First-principles data

Within LDA, an isolated sheet of CdCl2 [R-3m] (3-layer) is found to have a cleavage energy of 0.22 J m-2.
An isolated sheet of CdZnCl2Br2 [Cm] (1-layer-thick film) was studied in r²SCAN+D3(BJ), where its cleavage energy equals 0.20 J m-2.
Within rev-vdW-DF2, an isolated sheet of r-BN (2-layer) is found to have a cleavage energy of 0.39 J m-2.
An isolated sheet of ZnSe [P4/nmm] (4-layer) was studied in PBE+D3(BJ), where its cleavage energy equals 0.40 J m-2.
Within PET-OMat-S+D3(BJ) (machine-learned potential), an isolated sheet of NdOI [P4/nmm] (1-layer-thick film) is found to have a cleavage energy of 0.32 J m-2.
An isolated sheet of MoSeTe [R3m] (2-layer) was studied in LDA, where its cleavage energy equals 0.29 J m-2.
Within PBE+D3(BJ), an isolated sheet of Ga2TeSe [R3m] (3-layer) is found to have a cleavage energy of 0.33 J m-2.
An isolated sheet of ε-GaSe (2-layer) was studied in PBE+D3(BJ), where its cleavage energy equals 0.31 J m-2.
A sheet of ZnGeBr6 [R3] (3 layers) was studied in PBE+D3(BJ), where its cleavage energy equals 0.21 J m-2.
Within PBE+D3(BJ), a sheet of HfNb3S8 [P-3m1] (2 layers) is found to have a cleavage energy of 0.56 J m-2.
Within PBE+D3(BJ), an isolated sheet of VSnSe4 [C2/m] (1-layer-thick film) is found to have a cleavage energy of 0.47 J m-2.
An isolated sheet of Ni2SSe [P4mm] (2-layer) was studied in rev-vdW-DF2 (remark: doubtful), where its cleavage energy equals 0.53 J m-2.